DFT results

freestanding HfO2 membrane with (111) faces and 2 cation layers, derived from the polar oIII polymorph (Pca2_1), c-axis polarization, substitution of 2 F for one O on both sides of the slab (4 per side, cell area 45 Å²)
functional: PBEsol on r²SCAN+rVV10 geometries
remark: not checked against measurements
energy of the crystal that it was cut from relative to the bulk monoclinic (P21/c) phase: 60.0 meV per cation

a free-standing (011) film of 12 cation layers cut from polar orthorhombic (Pca21) ZrO2, polar axis c, bare
functional: r²SCAN on r²SCAN+rVV10 geometries
remark: not checked against measurements
energy of the crystal that it was cut from relative to the bulk monoclinic (P21/c) phase: 50.0 meV per cation